First-principles data

We ran r2SCAN meta-GGA on U2Ta in P6/mmm and found that its lowest optical phonon at the zone centre (negative if imaginary) is 95.03 cm⁻¹.